With WC, we obtain for body-centered tetragonal tin (I4/mmm) (Immm starting geometry) (remark: doubtful: it includes the strain energy of another functional's geometry) a total energy relative to the beta-tin structure of 24.20 meV per atom.